Within DFT (PBEsol), ordered Hf₀.₅Zr₀.₅O₂ [I4₁md, tetragonal] is found to have a relative energy vs. P-4m2 ordering of -0.522 meV/atom.
NiPd2Zn [P4/mmm] (on the lattice of NiCu2Zn) was studied in revPBE, where its net magnetic moment μ equals 0.19 μB/atom.
cadmium sulfide [F-43m, cubic] (same cell size and shape as CdSe) was studied in RPBE (remark: without LO-TO splitting), where its ω_max(Γ) equals 155 cm-1. Measurements on unstrained CdS (P63mc) find a zone-centre TO phonon of 6.9 THz, or 230 cm⁻¹.
MgZrRuZn [F-43m, cubic] was studied in DFT-LDA, where its DOS within ~0.2 eV of EF equals 0.671 states/eV per atom and its ⟨vF⟩ equals 4.171 10⁵ m/s.
ordered W₀.₅Mo₀.₅ [Cmmm, orthorhombic] (biaxially strained by -1.5% in the (010) plane) was studied in EAM (force field), where its ΔE vs. the undeformed cell equals 11.97 meV/atom and its mean in-plane stress (negative in compression) equals -8.249 GPa.
Within SevenNet-l3i5 (machine-learned potential), ScAl₄BN₆ [P3m1, trigonal] (1.5 GPa) is found to have a volume per atom of 10.5 Å^3/atom.
K₃ClI₂ [P-3m1, trigonal] ((11-20) in-plane biaxial strain of +2.4%, no out-of-plane cell relaxation) was studied in DFT (PBEsol), where its low-frequency dielectric constant equals 6.3.
Ag₂InAlO₄ [P-1, triclinic] (P-1 ordering) was studied in SevenNet-l3i5 (machine-learned potential), where its compression modulus equals 127 GPa.